formula	symmetry	system	method	remark	result
pristine ruthenium (0001) substrate	-	Al atom (in C4H10AlO; bonded to O and C, and to 2 Ru of the surface) of reacted AlMe2(OiPr) (split into C4H10AlO (on Ru) and CH3 (on Ru)), coverage 0.99 per nm²	RPBE ΔSCF on r2SCAN+rVV10 geometries	its lab check passed, but had no case like this; its calibration, in a metal, may not carry over; other products may be lower	E_B(Al 2p3/2) (E_F = 0, calibrated to one experimental line) 72.56 eV
a-HfO₂ with a surface OH coverage of 6.7 per nm²	-	reaction Hf(NMe2)4 → HfC8H24N4(H)* (in which the surface's O-H bond parts, with what it took from the surface in brackets; Hf(NMe2)4 = tetrakis(dimethylamido)hafnium) at a full inhibitor layer of 2,2,6,6-tetramethyl-3,5-heptanedione (enol) (bound by Hthd + OH* → C11H19O2* + H2O; 1.7 per nm²), 1.19 nm² cell	HSE06-D3(BJ)//r2SCAN+rVV10	not checked against measurements; one patch of a glass that a learned potential made	E_TS − E(separated reactants) 1.04 eV; E_TS − E_IS, with the adsorbed state as initial state (IS) 1.74 eV; change in transition-state energy due to the inhibitor (inhibited − uninhibited, most favorable site on each) 3.52 eV; reaction energy before product desorption, relative to the separated reactants -0.52 eV
an isolated pair of neutral O and Pt atoms	-	lowest electronic state found, relative to the separate atoms	scalar-relativistic ωB97M-V	not checked against measurements	interatomic potential at 0.5 Å 937.8 eV; interatomic potential at 0.6 Å 507.7 eV; interatomic potential at 0.7 Å 280.5 eV
low-density a-InGaZnO₄ (ρ = 5.53 g/cm³)	-	In atom (neighbours O at 2.07, 2.07, 2.11, 2.28, 2.39 and 2.48 Å; nearest metal Zn at 3.10 Å), defect-free, quenched sample 8	LAK ΔSCF on r2SCAN geometries	not checked against measurements; a learned potential made the glass	ΔE_B(In 3d) with respect to the pristine-film In average -0.16 eV
gas-phase dissociation MoCl2(NMe2) → MoCl(NMe2) + Cl	-	-	r2SCAN-D4//ωB97X-D3(BJ)	not checked against measurements	BDE(0 K) 4.35 eV
α-cristobalite-type SiO₂(101) with 4.9 CH₃/nm² attached to surface silicon atoms	-	Sn atom (in C4H12N2Sn, which has no bond to the surface; bonded to 2 N) of reacted Sn(NMe2)4 (split into C7H21N3Sn (with CH3 from the slab, with no bond to the surface) and C2H6N (on Si)), coverage 0.61 per nm²	r2SCAN+rVV10	other products may be lower	shortest Sn-N bond distance 2.07 Å; length of the longest tin–nitrogen bond 2.09 Å; perpendicular height above the outermost heavy atom of the adsorbate-free substrate 2.4 Å
interstitial O in amorphous In-Ga-O with an In/Ga atomic ratio of 1/2	-	mean over sites	HSE06 (relaxed in HSE06)	a learned potential made the glass; not checked against measurements, and a related check on crystals missed	(0/-) level's depth below the conduction band minimum 0.89 eV; (-/2-) level's depth below the conduction band minimum 1.62 eV; (0/2-) level relative to the valence band maximum 1.68 eV; (0/-) level relative to the valence band maximum 2.08 eV; (-/2-) level relative to the valence band maximum 1.36 eV
free-standing (1̄11) slab of monoclinic (P21/c) ZrO₂ with 2 cation layers	-	bare	HSE06 on r2SCAN+rVV10 geometries	not checked against measurements; the k-mesh can miss a band edge	bulk-referenced electron affinity (average of the two surfaces) 2.45 eV
a-Al₂O₃ with an areal fluorine density of 7.2×10¹⁴ cm⁻²	-	reaction AlCl3* → Al vacancy + AlCl3(g) at a top Al atom (originally bonded to 2 O and 2 F), 1.11 nm² cell	rev-vdW-DF2//r2SCAN+rVV10	not checked against measurements; a state may be metastable; one patch of a glass that a learned potential made; the surface is metastable, as it has a lower form	desorption energy of the volatile etch product 1.77 eV
oxidative attack of aqueous H₂O₂, accompanied by the H₃O⁺ ion, on the In–As bond of the In(OH)₂(H₂O)-AsH₂ cluster representing InAs	-	3 further explicit waters, etchant at 1 mol/L, its parts already together, multistep oxidation	r2SCAN-D4/SMD//B3LYP-D4	this method missed its lab check; includes the metal's uptake of water; the metal may hold too few waters	Gibbs energy of the third intermediate relative to the separated reactants (with the bond whole and a new group other than water on the metal after the oxidant has split, 25 °C) -323.3 kJ/mol; Gibbs free energy of the product complex relative to the separated reactants at 25 °C -340.9 kJ mol⁻¹
a single Ir adatom on bare WC(0001), ending in W	-	-	r2SCAN+rVV10	this method missed its lab check on barriers; the search for paths was incomplete; a saddle lies slightly off the traced path	surface migration energy by the hopping mechanism, easiest direction 0.805 eV
monoclinic P21/c phase of ZrO₂ with 6.25% of its cations replaced by La, one adjacent cation plane after another along the c axis of the polar phase, and 1.56% of its O atoms removed for charge neutrality	-	stress-free, Zr30La2O63 cell	DFT (LDA)	not checked against measurements	smallest pseudocubic lattice constant 5.126 Å; middle pseudocubic lattice parameter 5.210 Å; longest cell edge in the pseudocubic setting 5.258 Å
H-covered Ge(111)	-	reaction SiH2Cl2(g) + H* → SiHCl2* + H2(g) (exchange with a surface group; the two bonds swap partners) at a surface Ge atom, 1.25 nm² cell	transition-state theory on r2SCAN+rVV10	not checked against measurements	log10(rate/s⁻¹) per free site from the gas at 1 Torr, 300 °C -15.6; log10(rate/s⁻¹) per free site from the gas at 1 Torr, 400 °C -13.0; log10(rate/s⁻¹) per free site from the gas at 1 Torr, 500 °C -11.0; log10 of the rate coefficient in s⁻¹ for crossing the barrier out of the adsorbed state at 300 °C -6.3; log10 of the rate coefficient in s⁻¹ for crossing the barrier out of the adsorbed state at 400 °C -3.5
Ga₂O₃ with an amorphous structure	-	O atom (bonded to 2 Ga; to 3 Ga without the defect; 3.74 Å from the defect) at interstitial H (charge -1; as a hydroxyl; nearest metals Ga at 2.4 Å, Ga at 2.4 Å, Ga at 2.8 Å, Ga at 3.0 Å and Ga at 3.3 Å)	DFT (r2SCAN)	not checked against measurements; a learned potential made the glass; metals trap two of the electrons, and in HSE06 such forms are almost never as stable as charge +1; includes a lasting rearrangement of the glass; without the cell's charged background, about 0.2 eV higher per unit of positive charge; with the core hole its sign may differ	O 1s XPS binding energy shift (initial-state approximation) referenced to the mean of all O sites in the defect-free film -0.45 eV; change in the atom's initial-state O 1s binding energy on introducing the defect -0.88 eV
wurtzite AlN with Ga on 83.3% of the cation sites	-	stress-free, one quasi-random Ga40Al8N48 cell, uniform polarization reversal through the layered hexagonal structure	r2SCAN+rVV10	-	spontaneous polarization P_s (half the switched charge along c) 134.8 μC cm⁻²; average displacement of the anions with respect to the cations 1.264 Å; path-averaged effective charge of an anion -2.97 e
copper dialuminide	I4/mcm	Mn impurity, rich limits set by the pure elements or spontaneous vacancies, ignoring other compounds	PBEsol on r2SCAN geometries	the same calculation in r2SCAN missed its lab check; this route is in doubt	equilibrium activation energy Q for diffusion via Al vacancies in the Cu-rich limit, measured from its lowest-energy site 1.98 eV; equilibrium activation energy Q for diffusion via Al vacancies in the Al-rich limit, measured from its lowest-energy site 3.02 eV
amorphous phase of In-Ga-Zn-O with 5:1:3 cation stoichiometry	-	O atom (bonded to 1 In, 1 Ga and 2 Zn; 2.59 Å from the defect) at an O vacancy holding one H (charge -1; as H on metal; the missing O was bonded to 1 Ga and 2 Zn; nearest metals In at 1.6 Å, In at 1.8 Å, Zn at 1.9 Å, Zn at 3.5 Å and In at 3.6 Å)	LAK on r2SCAN geometries	such values missed their lab check; a learned potential made the glass; it may ionize in a larger cell; metals trap two of the electrons, and in HSE06 such forms are almost never as stable as charge +1	¹⁷O QCC (C_Q) -2.04 MHz
loss of one H atom from adsorbed CH₃CH to the W(110) surface, leaving CH₃C* and H*	-	-	harmonic transition-state theory on RPBE//rev-vdW-DF2	-	log10(k_rev/s⁻¹) at 300 °C, per site at unit coverages 2.1
product complex of the gas-phase oxygen transfer MoO2Cl2 + CO → MoOCl2 + CO2	-	singlet	r2SCAN-D4//ωB97X-D3(BJ)	not checked against measurements; spin-contaminated	H(298 K) − ΣH(free reactants, 298 K) 71.7 kJ mol⁻¹
an adatom of Au on free-standing monolayer 1T-PtSe2	-	-	r2SCAN+rVV10	such values missed their lab check	(+/0) level relative to the valence band maximum 0.40 eV; (+/0) level's depth below the conduction band minimum 1.17 eV; vacuum-aligned ε(+1/0) -5.55 eV
CF₂C(O)O* on Ir(111)	-	-	rev-vdW-DF2	-	nearest-neighbour O_ads–Ir_surf distance 2.11 Å; nearest-neighbour C_ads–Ir_surf distance 2.10 Å; O-C bond length of the adsorbed species 1.29 Å; length of the C–C bond in the adsorbed state 1.53 Å; C-F bond length of the adsorbed species 1.36 Å
NiSi	Pnma	MnP-type structure, axes b < a < c, in shear on (101) along [010], other stresses relaxed	DFT (r2SCAN)	not checked against measurements; not well converged with the k-mesh, so an early peak may not be real; the crystal gives way abruptly	critical engineering shear strain at the stress peak 11.4 %
aqueous-phase Si-H cleavage reaction between HF and the Si(GeH₃)₃-H cluster representing SiGe	-	3 further explicit waters, etchant at 1 mol/L, associative path	LC-ωPBE-D3(BJ)/SMD//B3LYP-D4	this method missed its lab check; the change with temperature is unreliable	lg(k/s⁻¹) per bond from Eyring theory at 80 °C and c(etchant) = 1 mol/L -2.2
carbon	Fd3̄m	As_C–Hᵢ, charge 0, C3v symmetry, local vibrational mode: the highest of 2, mainly a stretch of As-H	DFT (r2SCAN)	-	proportion of the vibrational mode's kinetic energy localised on the hydrogen of the defect 0.99; vibration angle of the defect's H atom from a ⟨111⟩ direction 1 deg